Calculated properties

crystal  case  theory  remark  result
Si(001)-2×1 surface without adsorbates  band of the Ge-Si stretch of SiH2 bonded to Cl and Ge (mixed with the motion of the slab's own bonds; one mode per cell) at the reacting site after the step SiH3Cl(g) → SiH2Cl* + H* (at the two atoms of one dimer (bare Si and bare Ge)), simulation cell of 2.4 nm²  r2SCAN+rVV10  the product may have lower forms  bond length averaged over the stretching bonds 2.373 Å; Cartesian harmonic force constant k coupling the two atoms along their bond 8.6 eV/Å²; share of the assigned vibration in the band 68 %
α-cristobalite SiO2(101) slab bearing 4.9 single silanols (≡Si-OH) per square nanometer of surface  band of the antisymmetric Hf-Cl stretch of Cl bonded to Hf (one mode per cell) at the reacting site after the step Sn-O-H* + HfCl4 → Sn-O-HfCl3* + HCl (earlier: SnCl4 binds at O-H and loses Cl as HCl, then H2O replaces the grafted group's Cl with OH, releasing HCl (three times)), simulation cell of 1.6 nm²  r2SCAN+rVV10  the product may have lower forms  bond length averaged over the stretching bonds 2.387 Å; Cartesian harmonic force constant k coupling the two atoms along their bond 10.6 eV/Å²
β-Si3N4(0001) covered with NH2 (6.0 nm⁻²) and NH (6.0 nm⁻²)  band of the antisymmetric Si-N stretch of NH2 bonded to two Si (one mode per cell) at the reacting site before the step N-MoF5* + N2H4 → N-MoF4(NHNH2)* + HF (earlier: MoF6 binds at N-H and loses F as HF; one surface proton had also moved), simulation cell of 1.5 nm²  GGA-PBEsol  -  bond length averaged over the stretching bonds 1.821 Å
(-111) facet of monoclinic HfO2 hydroxylated to 2.3 terminal and 2.3 bridging OH sites per nm²  band of the O-H stretch of OH bonded to two Hf (3 modes per cell) at the reacting site before the step O-H* + O-Hf(OH)3* → (O)2Hf(OH)2* + H2O (earlier: HfCl4 binds at O-H and loses Cl as HCl, then H2O replaces the grafted group's Cl with OH, releasing HCl (three times)), simulation cell of 1.3 nm²  GGA-PBEsol  -  bond length averaged over the stretching bonds 0.978 Å
a-InGaZnO4 terminated by OH at an areal density of 6.9 nm⁻²  band of the O-H stretch of weakly hydrogen-bonded OH bonded to Ga (one mode per cell) at the reacting site before the step O-H* + HfCl4 → O-HfCl3* + HCl, simulation cell of 1.2 nm²  GGA-PBEsol  one small patch, and a learned potential made the glass  bond length averaged over the stretching bonds 0.985 Å
pristine Ru(0001) slab  band of the antisymmetric N-C stretch of CH3 bonded to N (mixed with the rock of CH3 bonded to N; one mode per cell) at the reacting site before the step SiMe3* → SiMe2* + Me* (earlier: SiMe3(NMe2) dissociates at its bond to NMe2), simulation cell of 1.0 nm²  rev-vdW-DF2  -  bond length averaged over the stretching bonds 1.467 Å
hydroxylated alpha-Al2O3 (0001) carrying 15.3 × 10¹⁴ bridging OH/cm²  band of the Al-O stretch of OH bonded to two Al and Hf (one mode per cell) at the reacting site after the step O-H* + HfI4 → O-HfI3* + HI, simulation cell of 1.4 nm²  rev-vdW-DF2  the product may have lower forms  bond length averaged over the stretching bonds 1.869 Å
adsorbate-free Ge(100) with tilted dimers in a p(2×2) arrangement  band of the Ge-Si stretch of Si bonded to three C and Ge (mixed with the motion of the slab's own bonds; one mode per cell) at the reacting site after the step SiMe3(NMe2) → SiMe3* + NMe2*, simulation cell of 1.3 nm²  GGA-PBEsol  the product may have lower forms  bond length averaged over the stretching bonds 2.403 Å